Calculated properties

Formula & Space group & Case & Theory & Result \\
\hline
Co$_4$NbTa & R-3m & -3% uniaxial strain along [1-100] & PBEsol & lattice parameter c 23.16 Å; density 11.73 g/cm³; average nearest-neighbor distance 2.427 Å; shortest Ta nearest-neighbour distance 2.661 Å; first-shell Ta bond distance (max.) 2.892 Å; mean ε$_{trans}$ 0.879 % \\
chalcopyrite MgSiAs$_2$ & I-42d & - & PBEsol & lowest ω$_{opt}$(Γ) (< 0 if imaginary) 71.05 cm-1 \\